Computed values

α-cristobalite SiO2(101) with 4.9 NH2 per nm², etch step (*O)SiF3 + HCl(g) → *OH + SiClF3(g) (HCl breaking the last Si-O back bond; once the site has reacted with 2 HF), 1.63 nm² cell by r2SCAN+rVV10 (remark: the surface is metastable, as it has a lower form) → vacuum-aligned highest occupied level of the product slab, free of gaseous products -6.01 eV, E_LUMO of the reacted slab (E_vac = 0, any gas product removed) -0.55 eV, outward dipole difference per cell, μ_final − μ_initial, between the surfaces after and before the step, with any gaseous product desorbed 0.24 e Å
amorphous Si₃N₄ with NH₂ and NH surface densities of 4.3 and 4.3 nm⁻², etch step (*N)2SiF2 + HF(g) + HF(g) → (*N)SiF3 + *NH + HF(g) (HF breaking the Si-N back bond, with a second HF as the proton's relay; once the site has reacted with 1 HF), at the Si that starts bonded to F at 1.59, F at 1.60, N at 1.71 and N at 1.73 Å, whose 1.71 Å bond breaks, 1.16 nm² cell by r2SCAN+rVV10 (remark: one patch of a glass that a learned potential made; one site of one small amorphous model; the surface is metastable, as it has a lower form) → slab valence band maximum (VBM) including surface states, relative to vacuum, before reaction -5.00 eV, E_LUMO − E_vac of the slab before reaction -1.09 eV